Computed values

a-SiO2 terminated by OH at an areal density of 4.1 nm⁻², band of the Si-O stretch of O bonded to Hf and Si (mixed with the symmetric Hf-O stretch of O bonded to Hf and Si; the higher in wavenumber of 2 such; one mode per cell) at the reacting site after the step O-H* + O-HfI3* → (O)2HfI2* + HI (earlier: HfI4 binds at O-H and loses I as HI), in-plane cell area of 1.5 nm² by DFT-PBEsol (remark: such values missed their lab check in r2SCAN+rVV10; one small patch, and a learned potential made the glass; the product may have lower forms) → harm. freq. 1053 cm^-1